Simulation summary

Task: estimate the SevenNet-l3i5 (machine-learned potential) result for ordered Mg0.25Zn0.5Cd0.25O (No. 6).
Answer: formation energy from the elements -1.59 eV atom⁻¹